First-principles data

Within GAM, ordered NaMg0.5Zn0.5As (P-4m2) is found to have a volume of 24 Å³/atom.
Within PET-OMat-S+D3(BJ) (machine-learned potential), Bi3SbSe2Te4 (R3m) (+1.5% uniaxial strain along [1-100]) is found to have an energy relative to the unstrained cell of 0.799 meV/atom and a uniaxial stress, positive in tension of 0.564 GPa.
Within HSE06, CaHf2Ir2 (I4/mmm) is found to have a formation energy of -0.8 eV/atom.
CaRuZn (Imma) was studied in LDA, where its formation energy equals -0.2 eV/atom.
Within GGA-PBEsol, LiAgAl2Te4 (I-4) is found to have a static dielectric constant of 9.
Within HSE06, SrMgO4 (C2) is found to have a calculated smallest direct gap of 5.469 eV.
Within HSE06, TiCr2 (Fd-3m) (remark: without LO-TO splitting) is found to have a highest zone-center phonon frequency of 409 cm-1.
ordered Mg0.2Hg0.6Zn0.2Te (R3m) was studied in GGA-PBEsol, where its formation energy equals -0.3 eV/atom.